Simulation summary

formula, case, method, remark, result
amorphous In-Zn-O with In:Zn = 1:5, "random atom, without defects", r2SCAN ΔSCF, not checked against measurements; a learned potential made the glass, "relative O 1s binding energy (O mean in the defect-free film set to zero), mean across the 20 sites with 1 In + 3 Zn coordination -0.02 eV; mean O 1s core-level binding-energy shift over the 16 sites bonded to 4 Zn (relative to the O mean in the defect-free film) 0.01 eV; mean Zn 2p core-level binding-energy shift over 12 sites (relative to the Zn mean in the defect-free film) -0.01 eV; Zn 2p core-level binding energy shift relative to the Zn average in the defect-free film (minimum over 12 sites) -0.21 eV; highest Zn 2p core-level shift among 12 sites, relative to the mean Zn 2p binding energy of the defect-free film 0.25 eV; site-to-site variation (1σ) in the Zn 2p core-level shift across 12 sites 0.16 eV"
SiO2 on Si(111), O atom (bonded to 2 Si at 1.59 to 1.78 Å with an angle of 120°; 2.3 Å from the defect's centre; 5.8 Å into the amorphous SiO2 from the other interface) at interstitial H (charge -1; 6.0 Å into the amorphous SiO2 from the interface) in a stack, HSE06 ΔSCF, atoms' shifts narrowly missed their lab check; one small model of the interface, O 1s core-level shift relative to the same atom in the defect-free structure -2.57 eV